Relaxed structures from a DFT study of the etch step (*Ge)(*Si)Ge(OH)2 + H2O(g) → (*Si)Ge(OH)3 + *GeH (H2O breaking the Ge-Ge back bond; once the site has reacted with 1 H2O) on Si0.5Ge0.5(100)-(2×1), with one H on each dimer atom

They can include metastable forms, forms that only their symmetry keeps from distorting, and reference structures, such as a clean host or a free molecule. Many lattices were held, and may come from another functional. Learned potentials proposed many of the starting structures, and made any amorphous part.

A slab (28 Ge, 28 H, 3 O and 28 Si atoms), relaxed in r2SCAN+rVV10 with the first 32 atoms held:
87
Lattice="11.0667 0 0 0 11.0667 0 0 0 25" pbc="T T F"
H 3.598 0.842 6.015
H 9.121 0.841 6.005
H 4.704 1.916 6.021
H 10.257 1.954 6.036
H 0.807 3.582 6.037
H 6.372 3.599 6.016
H 1.93 4.685 6.029
H 7.483 4.721 6.046
H 9.133 6.326 6.044
H 3.584 6.371 6
H 4.724 7.489 6.036
H 10.237 7.505 6.044
H 0.831 9.102 6.049
H 6.342 9.119 6.042
H 1.928 10.234 6.016
H 7.467 10.225 6.018
Ge 2.767 0 6.959
Ge 8.3 0 6.959
Si 0 2.767 6.959
Ge 5.533 2.767 6.959
Ge 2.767 5.533 6.959
Si 8.3 5.533 6.959
Si 0 8.3 6.959
Si 5.533 8.3 6.959
Si 1.383 1.383 8.343
Ge 6.917 1.383 8.343
Si 4.15 4.15 8.343
Ge 9.683 4.15 8.343
Si 1.383 6.917 8.343
Si 6.917 6.917 8.343
Ge 4.15 9.683 8.343
Ge 9.683 9.683 8.343
Si 2.732 2.78 9.695
Si 0.052 5.521 9.704
Ge 5.529 5.545 9.723
Ge 2.757 8.28 9.749
Si 8.262 8.297 9.668
Si 5.527 11.053 9.724
Ge 0.004 0.051 9.766
Ge 8.332 2.745 9.79
Ge 9.65 6.904 10.99
Ge 4.077 1.321 11.075
Si 1.387 4.143 11.118
Si 6.926 4.169 11.057
Si 1.384 9.688 11.069
Ge 6.918 9.67 11.121
Si 9.728 1.413 11.233
Ge 4.173 6.936 11.238
Ge 5.513 2.794 12.361
Si 8.274 5.542 12.365
Ge 11.015 8.351 12.368
Si 2.699 10.961 12.498
Si 0.067 2.792 12.561
Ge 2.735 5.502 12.62
Si 5.609 8.311 12.622
Ge 8.32 11.059 12.592
Ge 9.666 4.26 13.846
Si 1.417 1.316 13.87
Ge 6.873 1.491 13.889
Si 7.008 6.84 13.867
Ge 1.224 6.96 13.87
Si 9.729 9.639 13.906
Si 4.232 9.767 13.891
Ge 4.227 4.097 13.967
H 1.935 8.09 14.629
Si 5.066 0.544 15.09
Ge 7.825 3.336 15.144
Si 6.1 5.063 15.113
Ge 8.797 7.799 15.147
Si 11.021 0.039 15.199
Ge 3.262 2.195 15.161
Si 10.524 6.069 15.156
H 10.072 0.978 15.869
Ge 3.869 8.508 15.896
O 3.396 6.787 16.04
H 0.718 10.381 16.246
H 5.433 0.155 16.486
H 5.809 5.417 16.535
H 10.894 5.66 16.541
H 4.097 6.346 16.542
H 2.877 2.519 16.62
H 8.212 2.964 16.593
H 8.382 8.167 16.585
O 5.512 8.319 16.613
H 5.897 9.17 16.849
O 2.867 9.45 17.031
H 2.605 8.907 17.784

A slab (28 Ge, 28 H, 3 O and 28 Si atoms), relaxed in r2SCAN+rVV10 with the first 32 atoms held:
87
Lattice="11.0667 0 0 0 11.0667 0 0 0 25" pbc="T T F"
H 3.598 0.842 6.015
H 9.121 0.841 6.005
H 4.704 1.916 6.021
H 10.257 1.954 6.036
H 0.807 3.582 6.037
H 6.372 3.599 6.016
H 1.93 4.685 6.029
H 7.483 4.721 6.046
H 9.133 6.326 6.044
H 3.584 6.371 6
H 4.724 7.489 6.036
H 10.237 7.505 6.044
H 0.831 9.102 6.049
H 6.342 9.119 6.042
H 1.928 10.234 6.016
H 7.467 10.225 6.018
Ge 2.767 0 6.959
Ge 8.3 0 6.959
Si 0 2.767 6.959
Ge 5.533 2.767 6.959
Ge 2.767 5.533 6.959
Si 8.3 5.533 6.959
Si 0 8.3 6.959
Si 5.533 8.3 6.959
Si 1.383 1.383 8.343
Ge 6.917 1.383 8.343
Si 4.15 4.15 8.343
Ge 9.683 4.15 8.343
Si 1.383 6.917 8.343
Si 6.917 6.917 8.343
Ge 4.15 9.683 8.343
Ge 9.683 9.683 8.343
Si 2.736 2.776 9.694
Si 0.054 5.521 9.703
Ge 5.53 5.545 9.723
Ge 2.758 8.28 9.749
Si 8.26 8.298 9.669
Si 5.528 11.052 9.727
Ge 0.003 0.053 9.764
Ge 8.329 2.746 9.79
Ge 9.645 6.9 10.986
Ge 4.08 1.32 11.081
Si 1.39 4.138 11.112
Si 6.925 4.169 11.06
Si 1.388 9.694 11.066
Ge 6.916 9.669 11.129
Si 9.723 1.41 11.231
Ge 4.181 6.942 11.238
Ge 5.514 2.796 12.37
Si 8.27 5.543 12.368
Ge 11.006 8.362 12.352
Si 2.703 10.956 12.504
Si 0.062 2.791 12.552
Ge 2.745 5.498 12.605
Si 5.607 8.315 12.638
Ge 8.319 11.061 12.602
Ge 9.665 4.254 13.841
Ge 1.228 6.963 13.826
Si 1.419 1.325 13.856
Ge 6.876 1.496 13.901
Si 7.011 6.84 13.878
Si 9.732 9.637 13.912
Si 4.229 9.769 13.915
Ge 4.236 4.115 13.975
H 1.96 8.064 14.609
Si 5.065 0.555 15.103
Ge 3.261 2.209 15.145
Si 6.097 5.077 15.143
Si 10.537 6.068 15.13
Si 0.011 0 15.194
Ge 7.823 3.347 15.152
Ge 8.808 7.793 15.151
H 10.183 0.889 15.992
Ge 3.941 8.523 15.959
O 3.534 6.791 16.141
H 0.844 10.282 16.146
O 5.673 8.485 16.422
H 5.391 0.183 16.509
H 10.937 5.664 16.511
H 2.636 6.699 16.482
H 2.855 2.521 16.605
H 8.228 2.968 16.594
H 5.825 5.426 16.562
H 8.425 8.147 16.6
H 5.816 7.784 17.071
O 2.952 9.211 17.273
H 2.984 10.174 17.302

A slab (28 Ge, 28 H, 3 O and 28 Si atoms), relaxed in r2SCAN+rVV10 with the first 32 atoms held:
87
Lattice="11.0667 0 0 0 11.0667 0 0 0 25" pbc="T T F"
H 3.598 0.842 6.015
H 9.121 0.841 6.006
H 4.704 1.916 6.021
H 10.257 1.954 6.036
H 0.807 3.582 6.037
H 6.372 3.599 6.017
H 1.93 4.685 6.029
H 7.483 4.721 6.046
H 9.133 6.326 6.044
H 3.584 6.371 6
H 4.724 7.488 6.036
H 10.237 7.505 6.044
H 0.831 9.102 6.049
H 6.342 9.119 6.042
H 1.928 10.234 6.017
H 7.467 10.225 6.018
Ge 2.767 0 6.959
Ge 8.3 0 6.959
Si 0 2.767 6.959
Ge 5.533 2.767 6.959
Ge 2.767 5.533 6.959
Si 8.3 5.533 6.959
Si 0 8.3 6.959
Si 5.533 8.3 6.959
Si 1.383 1.383 8.343
Ge 6.917 1.383 8.343
Si 4.15 4.15 8.343
Ge 9.683 4.15 8.343
Si 1.383 6.917 8.343
Si 6.917 6.917 8.343
Ge 4.15 9.683 8.343
Ge 9.683 9.683 8.343
Si 2.733 2.779 9.695
Si 0.054 5.52 9.704
Ge 5.53 5.544 9.725
Ge 2.755 8.281 9.75
Si 8.264 8.295 9.669
Si 5.529 11.05 9.725
Ge 0.003 0.051 9.766
Ge 8.332 2.745 9.791
Ge 9.652 6.902 10.991
Ge 4.078 1.318 11.075
Si 1.387 4.14 11.119
Si 6.926 4.167 11.06
Si 1.384 9.689 11.071
Ge 6.919 9.667 11.123
Si 9.727 1.412 11.234
Ge 4.17 6.935 11.238
Ge 5.516 2.788 12.365
Si 8.276 5.539 12.367
Ge 11.017 8.349 12.37
Si 2.7 10.959 12.501
Si 0.067 2.79 12.562
Ge 2.735 5.5 12.621
Si 5.607 8.308 12.624
Ge 8.321 11.056 12.594
Ge 9.669 4.257 13.85
Si 1.417 1.314 13.872
Ge 6.876 1.484 13.896
Si 7.009 6.837 13.869
Ge 1.227 6.959 13.873
Si 9.731 9.636 13.908
Si 4.233 9.765 13.895
Ge 4.23 4.095 13.968
H 1.938 8.088 14.634
Si 5.065 0.542 15.097
Ge 7.829 3.332 15.149
Si 6.104 5.058 15.116
Ge 8.798 7.797 15.149
Si 11.027 0.032 15.203
Ge 3.262 2.195 15.163
Si 10.526 6.067 15.159
H 10.082 0.969 15.882
Ge 3.873 8.501 15.898
O 3.409 6.775 16.025
H 0.73 10.369 16.242
H 5.431 0.152 16.493
H 5.814 5.413 16.538
H 10.895 5.658 16.544
H 4.106 6.333 16.531
H 2.877 2.517 16.624
H 8.216 2.962 16.599
H 8.381 8.165 16.587
O 5.511 8.313 16.626
H 5.897 9.166 16.857
O 2.866 9.437 17.033
H 2.67 8.917 17.822
